Calculated properties

BaMgBiF (P4/nmm, #129), biaxially strained by +1% in the (001) plane by r2SCAN => lattice strain perpendicular to the (001) planes -1.209 %
scheelite-type BaWO4 (I41/a, #88), biaxially strained by -1% in the (001) plane by r2SCAN => lattice strain perpendicular to the (001) planes 1.056 %
Ti3Mn2Fe (P4/mmm, #123), biaxially strained by +3% in the (001) plane by PBEsol => lattice strain perpendicular to the (001) planes -1.778 %
KCuCl2 (I-42d, #122), biaxially strained by -0.75% in the (001) plane by r2SCAN => lattice strain perpendicular to the (001) planes 1.244 %
Sc2GaAlN4 (P4/mmm), +2.4% biaxial strain in the (001) plane by HSE06 => lattice strain perpendicular to the (001) planes -1.654 %